First-principles data

With r²SCAN+U, we obtain for the (023) surface of CoTi2O5 [Cmcm] a surface energy per unit area of 0.9 J/m². Calculations on As2 O4 Pb1(011) surface [P2_1/c] with r2SCAN yield a surface energy per unit area of 0.2 J/m². Calculations on Ni3 Ta4(0001) surface [P6/mmm] (non-spin-polarized) with r2SCAN yield a surface energy per unit area of 2.4 J/m². Calculations on Rh2O3(II)-type Fe2O3(210) surface with r²SCAN+U yield a surface energy per unit area of 1.3 J/m². In experiments on Fe2O3 (R-3c), the mean surface energy is 1.35 J/m² (300 K). Calculations on Al1 Ti2 Zn2(111) surface [Cmmm] with r2SCAN yield a surface energy per unit area of 1.7 J/m². Calculations on Ge1 Mg2 Pt5(201) surface [Pbam] with r2SCAN yield a surface energy per unit area of 1.5 J/m². Calculations on the (10-10) surface of BiZr2O2 [P-3m1] with r²SCAN+rVV10 (remark: perhaps lowered by a distortion) yield a surface energy per unit area of 0.8 J/m². With r2SCAN, we obtain for Hf1 N1 Zr1(012) surface [Pmn2_1] a surface energy per unit area of 2.1 J/m². Calculations on the (130) surface of HoPO4 [P21/c] with r2SCAN yield a surface energy per unit area of 0.8 J/m². Calculations on Cu2 In1 Sc2(211) surface [P4/mbm] with r2SCAN yield a surface energy per unit area of 1.4 J/m². Calculations on the (210) surface of AuBe5-type ZrNi5 [F-43m] with r2SCAN yield a surface energy per unit area of 2.5 J/m². With r2SCAN, we obtain for the (010) surface of Bi3Ta12SbO36 [Cm] (remark: perhaps lowered by a distortion) a surface energy per unit area of 0.9 J/m².